We ran r2SCAN+U on rhombohedral Ni3 O6 Pt1 in #146 and found that its local magnetic moment on Pt is -0.17 μ_B. We ran r2SCAN+U on monoclinic Bi2 Cu1 Mn1 O6 in #5 and found that its local magnetic moment on Cu is 0.61 μ_B and its local magnetic moment on Mn is 2.70 μ_B. When Fe3Ni2Pt2 in C2/m is calculated with r2SCAN, the local magnetic moment on Ni is 0.77 μ_B and the local magnetic moment on Pt is 0.41 μ_B. We ran r2SCAN+rVV10 on triclinic CmBr2Cl6 in #2 and found that its μCm is 6.51 μ_B. When orthorhombic N1 O3 Re1 Sr2 in #63 is calculated with r2SCAN, the local magnetic moment on Re is 0.19 μ_B and the local magnetic moment on N is -0.04 μ_B. When monoclinic Fe1 Nb4 Ru5 in #12 is calculated with r2SCAN, the local magnetic moment on Fe is 2.31 μ_B. We ran r2SCAN on cubic Cr1 S2 in #227 and found that its local magnetic moment on Cr is 2.45 μ_B and its local magnetic moment on S is -0.24 μ_B. We ran r2SCAN+rVV10 on AgMg2SnSe4 in I-42m and found that its local magnetic moment on Sn is 0.12 μ_B and its local magnetic moment on Se is 0.10 μ_B. When monoclinic In2 Ir1 Na2 O6 in #12 is calculated with r2SCAN, the local magnetic moment on Ir is 0.50 μ_B. We ran r2SCAN+U on CuRuF6 in P-1 and found that its local magnetic moment on Cu is 0.78 μ_B and its local magnetic moment on Ru is 1.17 μ_B. We ran r2SCAN+U on tetragonal Ce2 I1 La1 O4 in #123 and found that its local magnetic moment on Ce is 0.92 μ_B. When monoclinic Cu1 Ir2 Ni1 in #12 is calculated with r2SCAN, the local magnetic moment on Ni is 0.83 μ_B, the local magnetic moment on Ir is 0.33 μ_B and the local magnetic moment on Cu is 0.06 μ_B. When V6CoAs in Pm-3 is calculated with r2SCAN, the local magnetic moment on V is 0.15 μ_B and the local magnetic moment on Co is 1.13 μ_B. When hexagonal At1 Br3 Eu2 in #186 is calculated with r2SCAN+rVV10, the local magnetic moment on At is -0.04 μ_B. When Cs3CePa3Se8 in R-3m is calculated with r2SCAN+rVV10, the local magnetic moment on Ce is 1.06 μ_B and the local magnetic moment on Pa is 1.26 μ_B. When MoMnIrSi in F-43m is calculated with r2SCAN, the local magnetic moment on Mo is -0.81 μ_B, the local magnetic moment on Mn is 3.03 μ_B and the local magnetic moment on Ir is 0.04 μ_B. When tetragonal Fe4 Ni1 Rh3 in #139 is calculated with r2SCAN, the local magnetic moment on Fe is 3.35 μ_B and the local magnetic moment on Ni is 0.90 μ_B. We ran r2SCAN on hexagonal B3 Co7 in #186 and found that its local magnetic moment on B is -0.08 μ_B. We ran r2SCAN on monoclinic C6 Cs2 Mn1 N6 Na1 in #14 and found that its local magnetic moment on Mn is 1.64 μ_B. When rhombohedral Mn4 Sc1 Ta1 in #160 is calculated with r2SCAN, the local magnetic moment on Sc is -0.27 μ_B and the local magnetic moment on Ta is -0.71 μ_B. When tetragonal Bi1 Ga2 Sr5 in #140 is calculated with r2SCAN, the local magnetic moment on Ga is 0.09 μ_B and the local magnetic moment on Bi is 0.04 μ_B. When La4CuZnRh2O12 in P-1 is calculated with r2SCAN, the local magnetic moment on Cu is 0.77 μ_B. When tetragonal Co9 Eu1 Si2 in #141 is calculated with r2SCAN, the local magnetic moment on Eu is -6.72 μ_B and the local magnetic moment on Si is -0.08 μ_B. When Sc5Zr in Cm is calculated with r2SCAN, the local magnetic moment on Zr is -0.11 μ_B.